First-principles data

SnCd2O4 [Pbam, #55], under uniaxial strain of +2.25% in the [001] direction; DFT-PBEsol; lowest optical phonon frequency at Γ (imaginary shown as negative) 75.32 1/cm; lattice thermal conductivity (κxx + κyy + κzz)/3 at room temperature 5.286 W/m·K; mean κ_lat of the monoisotopic crystal at room temperature 5.327 W/m·K
Zr2N2Se [P6_3/mmc, #194], at p = 4 GPa; DFT-HSE06; lowest optical phonon frequency at Γ (imaginary shown as negative) 77.84 1/cm
ordered ZnS0.4Se0.2Te0.4 [Cm, #8]; SevenNet-0 (machine-learned potential); cell volume per atom 24 Å3/atom
ordered HfGe0.5Si0.5O4 [C2/m, #12]; DFT-PBEsol; total (electronic + ionic) dielectric constant 23
ZrS2 [P6_3mc, #186], under uniaxial strain of +3% in the [11-20] direction; rVV10; lowest optical phonon frequency at Γ (imaginary shown as negative) 21.87 1/cm
TiHf5S6 [P-62m, #189], (0001) plane strained biaxially by -1%; DFT-PBEsol; cell volume per atom 16 Å3/atom
NiPt2Zr [P4/mmm, #123]; optPBE-vdW; density of states N(E) averaged over approximately EF ± 0.2 eV 0.305 states/eV per atom; mean Fermi speed 2.522 10⁵ m/s; Hill-averaged shear modulus GH 88.03 GPa; Young's modulus E in the Hill approximation 230.1 GPa; C11 284.4 GPa; C12 156.7 GPa
GaAlSe2 [Pnma]; DFT-HSE06; calculated Eg (direct) 2.183 eV
SrMg2Sn2 [I4/mmm], -1.2% uniaxial strain along [110]; DFT-r2SCAN; lowest optical phonon frequency at Γ (imaginary shown as negative) 50.00 1/cm
rock-salt ZnTe [Fm-3m]; SCAN; density of states N(E) averaged over approximately EF ± 0.2 eV 0.489 states/eV per atom; mean Fermi speed 6.490 10⁵ m/s
Hg2Cd3MgTe6 [P3m1, #156], under uniaxial strain of +2.4% in the [1-100] direction; MACE-MPA-0 (machine-learned potential); strain energy Es 2.333 meV per atom; uniaxial stress (+ tensile, − compressive) 0.884 GPa
ordered Mg0.25Zn0.25Cd0.5Te [Cm, #8], (010) plane strained biaxially by +1.5%; DFT-r2SCAN; cell length a 15.30 Å; b 4.476 Å; lattice parameter c 7.990 Å; calculated density 5.082 g/cm³; mean nearest-neighbour distance 2.753 Å; shortest Cd–X distance (X in the first shell) 2.829 Å
YRbS2 [P6_3/mmc, #194]; rev-vdW-DF2 (remark: without LO-TO splitting); ω_max(Γ) 311 1/cm
Al3Cr [I4/mmm, #139]; AM05 (remark: not the ground state); density of states N(E) averaged over approximately EF ± 0.2 eV 0.591 states/eV per atom; mean Fermi speed 1.948 10⁵ m/s; spin polarisation near the Fermi level 64.48 %; largest single-site spin moment (m_max) 1.075 Bohr magnetons
isoferroplatinum (Pt3Fe); DFT-r2SCAN (remark: not the ground state); density of states N(E) averaged over approximately EF ± 0.2 eV 0.718 states/eV per atom; mean Fermi speed 4.292 10⁵ m/s; spin polarisation near the Fermi level -24.31 %; largest single-site spin moment (m_max) 3.575 Bohr magnetons [expt.: ordered moment = 3.3 μB (Cu3Au type, for Fe, 0 K, saturation moment)]
ordered Cs0.2Rb0.8I [Immm, #71]; r2SCAN+D3(BJ)-ATM; formation energy from the elements -1.9 eV per atom
TiPtS2Se2 [P3m1], -1% uniaxial strain along [1-100]; r2SCAN+D3(BJ); average transverse strain 0.321 %
ordered Ga0.75Al0.25P [Cm, #8]; DFT-r2SCAN; cell length a 13.01 Å; b 3.848 Å; lattice parameter c 6.663 Å; calculated density 3.638 g/cm³; mean nearest-neighbour distance 2.296 Å; conventional unit-cell parameter β 99.83 deg
InAlZnSc3 [I4/mmm, #139]; DFT-PBEsol; calculated band gap Eg 0.0 eV
ordered Hg0.25Zn0.75S0.25Te0.75 [Amm2, #38]; MACE-MPA-0 (machine-learned potential); lowest optical phonon frequency at Γ (imaginary shown as negative) 18.71 1/cm
Rh2Mn [C2/m, #12], in the MnPd2 lattice; BEEF-vdW; magnetic moment per atom 1.2 Bohr magnetons per atom
CuAu2 [P4/nmm, #129]; AM05; density of states N(E) averaged over approximately EF ± 0.2 eV 0.292 states/eV per atom
AlGa3N3As [Pm, #6]; DFT-r2SCAN; density of states N(E) averaged over approximately EF ± 0.2 eV 0.038 states/eV per atom
Al3Ga2CuMg3 [P-62m, #189]; r2SCAN+SOC; density of states N(E) averaged over approximately EF ± 0.2 eV 0.285 states/eV per atom
Li2YO6I [R-3], at 8 GPa; DFT-r2SCAN; cell volume per atom 11 Å3/atom
ordered Mg0.2Zn0.8S0.2Se0.8 [R3m, #160], in the CdZn4SSe4 lattice; DFT-r2SCAN; calculated band gap Eg 2.0 eV
InRhBr6 [C2, #5]; r2SCAN+D3(BJ); electron effective mass 1.83 m0
Hf2VMo2 [R-3m], +3.6% uniaxial strain along [11-20]; DFT-HSE06 (remark: without LO-TO splitting); ω_max(Γ) 235 1/cm
SiPtO4 [I4_1md, #109]; r2SCAN+rVV10; cell volume per atom 9 Å3/atom
tetragonal SrC2, (001) plane strained biaxially by -1.5%; HSE06+BSE; Eb^exc of the direct-exciton ground state 0.728 eV; real part of the complex refractive index at 589 nm with excitonic effects 2.035
ZrTe [P4/nmm]; vdW-DF3-opt1 (remark: without LO-TO splitting); ω_max(Γ) 192 1/cm
ZnCd2SeTeS [Cc, #9]; DFT-PBEsol; polycrystalline longitudinal sound velocity 3.796 km s⁻¹; transverse elastic wave velocity in the polycrystal 1.839 km s⁻¹; θD^el 206.1 K